LuNi3B2 (101) surface (Cmmm, orthorhombic), ISPIN = 1
functional: r2SCAN meta-GGA
surface energy: 2.1 J m⁻²

sulfuryl azide fluoride (111) surface (Cc, monoclinic)
functional: r2SCAN+rVV10
surface energy: 0.1 J m⁻²